Computed values

Compound & Symmetry & Case & Theory & Remark & Result & lab value \\
\hline
MoW$_2$NbSe$_8$ & P3m1 & -2.4% biaxial strain in the (0001) plane & GFN1-xTB (tight binding) & - & volume 18.0 Å^3/atom & - \\
PbHgSSe & Pmm2 & - & DFT-PBEsol & - & density 6.813 g cm⁻³; ⟨d$_{NN}$⟩ 2.656 angstrom; a-axis lattice constant 4.355 angstrom; b 4.552 angstrom; cell length c 6.378 angstrom; ⟨d$_{NN}$⟩ (Pb site, 4-fold coordination) 2.873 angstrom & - \\
CaSrHf2O6 & Amm2 & - & DFT-r2SCAN & - & volume 13.3 Å^3/atom & - \\
θ-Al2O3 & C2/m & -2% uniaxial strain along [001] & HSE06@PBE & - & calculated energy band gap 6.60 eV & unstrained Al2O3 (θ, C2/m): band gap = 7.4 eV \\
Sn$_4$SSe$_3$ & Pm & - & rev-vdW-DF2 & doubtful & hole effective mass m$_h$* harmonically averaged over directions 0.394 m_e & - \\
TiHfPb$_2$O$_6$ & Imm2 & - & LDA+U & - & calculated energy band gap 2.55 eV & - \\
In$_2$PAs & P$\bar{4}$m2 & -1% uniaxial strain along [001] & DFT-PBEsol & - & volume 26.6 Å^3/atom & - \\
GeGa$_2$Te$_4$ & I$\bar{4}$m2 & - & DFT (LDA) & without LO-TO splitting & highest optical phonon frequency at Γ 165 cm-1 & - \\
GeSc$_2$Se$_2$Te$_2$ & - & 2D sheet, -0.5% biaxial strain in its plane & rev-vdW-DF2 & - & ⟨d$_{NN}$⟩ 2.753 angstrom; thickness excluding van der Waals radii 10.60 angstrom; minimum distance from Sc to its nearest neighbors 2.785 angstrom; distance from Sc to its farthest first-shell neighbor 2.843 angstrom & - \\
Ni$_3$Sb$_2$PCl & C2 & -3% uniaxial strain along [001], other dimensions held & DFT-PBEsol & - & DOS within ~0.4 eV of E$_F$ 0.514 states/eV per atom; energy relative to the unstrained structure 5.723 meV per atom; applied uniaxial stress (σ > 0 for tension) -3.863 GPa & - \\
Al3AsSb2 & Imm2 & - & HSEsol & - & calculated energy band gap 1.70 eV & - \\
Al$_7$P$_6$As & Cm & - & r2SCAN+D3(BJ)-ATM & doubtful & conduction-band effective mass 0.32 m_e & - \\